crystal, system, functional, remark, isotropic hyperfine constant a(²⁹Si) [MHz], silicon-29 dipolar hyperfine coupling constant (A∥ − A_iso)/2 [MHz]
4H-SiC, "C-site P next to C-site B, 4H polytype, charge +1, spin 1/2, on the quasi-cubic site of C and the quasi-cubic site of C, about C1 symmetry, nucleus: Si with 2 C at 1.84 to 1.85 Å, 1 B at 1.93 Å and 1 P at 2.17 Å, 1.93 Å from the atom with the most spin", HSE06, the isotropic part lacks core polarization, -22.4, -9.09
Si-I, "Se substitutional next to an Au substitutional, charge +2, spin 1/2, about Cs symmetry, nucleus: Si with 4 Si at 2.34 to 2.37 Å, 6.08 Å from the atom with the most spin, mean of 2 alike", r²SCAN on HSE06 geometries, the isotropic part lacks core polarization, -17.0, -4.54